[G0W0 with spin-orbit coupling] rhombohedral CdIn4P4S (R3m, no. 160): computed VBM–CBM gap = 1.32 eV
[r²SCANh] orthorhombic Cr2SiO4 (chromous orthosilicate) (Fddd, no. 70): computed VBM–CBM gap = 3.54 eV
[HSE06] TiTaN3 (P21/c): computed VBM–CBM gap = 0.00 eV
[HSE06] tetragonal ZnIn2SnAs4 (I-42m, no. 121): computed VBM–CBM gap = 0.56 eV
[r²SCAN+rVV10] Ag2SiS3 (Cmc21): computed VBM–CBM gap = 1.62 eV
[HSE06] BaPd2S4 (P21/m): computed VBM–CBM gap = 1.76 eV
[r2SCAN] monoclinic Sm3Mg7Ga4 (C2/m, no. 12) (remark: 4f levels left out): computed VBM–CBM gap = 0.00 eV
[DD-r²SCANH] tetragonal Nd5AgSe8 (I-4, no. 82) (remark: 4f levels left out): computed VBM–CBM gap = 2.27 eV